DFT results

formula  space group  method  bulk modulus [GPa]
Pd5BaSi12  C2/m, #12  r2SCAN meta-GGA  119
Ga2Pt4Ca  P42/mnm, #136  r2SCAN meta-GGA  163
Mg3(AsO4)2  R-3m  r2SCAN meta-GGA  135
Ti2HfO6  Pbcn, #60  r2SCAN meta-GGA  174
HgAg5  Cmmm, #65  r2SCAN+rVV10  107
In2ZnCu2S5  I-42d, #122  r2SCAN+rVV10  78
WSb3C8N8H20F24  P1, #1  r2SCAN+rVV10  19
monazite TbPO4  -  r2SCAN meta-GGA  139